Calculated properties

HSE12s predicts that CsCl-type RuAl has a mean density of states in a window of roughly ±0.4 eV centred on EF of 0.562 states/eV per atom.

r2SCAN gives the (010) surface of SrPtZn (Pnma) (6.7 Å film) a mean distance to the closest neighbouring atom of 2.741 Å, a z_max − z_min of the slab's atomic positions of 4.495 Å and a shortest interatomic distance of 2.533 Å.